Computed values

## AgCuAl2S4 (I-4)
PET-MAD-S 1.6 (machine-learned potential) results
remark: without LO-TO splitting
highest optical phonon frequency at Γ: 435 cm⁻¹

## ordered AlP₀.₅Sb₀.₅ (R3m, #160), (0001)-plane biaxial strain: +0.5%
GGA-PBE results
remark: without LO-TO splitting
highest optical phonon frequency at Γ: 404 cm⁻¹

## Cu₂OSe (C2, #5)
PET-OMat-S (machine-learned potential) results
remark: without LO-TO splitting
highest optical phonon frequency at Γ: 442 cm⁻¹

## LiCoSc₂ (Fm3̄m, #225)
GGA-PBEsol results
remark: doubtful: differences from other cells or methods may come from unequal k-meshes, smearings or other settings; without LO-TO splitting
highest optical phonon frequency at Γ: 419 cm⁻¹

## Hg₃Al₂S₆ (R3, #146)
SevenNet-l3i5 (machine-learned potential) results
remark: without LO-TO splitting
highest optical phonon frequency at Γ: 425 cm⁻¹

## PbZnGeSe4 (I-4)
PET-MAD-S 1.6+D3(BJ) (machine-learned potential) results
remark: without LO-TO splitting
highest optical phonon frequency at Γ: 270 cm⁻¹

## ordered Sc₀.₈In₀.₂N (Immm, #71)
PET-OMat-S+D3(BJ) (machine-learned potential) results
remark: without LO-TO splitting
highest optical phonon frequency at Γ: 629 cm⁻¹

## FeMn₇C₂ (P4/mmm, #123)
MACE-MPA-0 (machine-learned potential) results
remark: without LO-TO splitting
highest optical phonon frequency at Γ: 646 cm⁻¹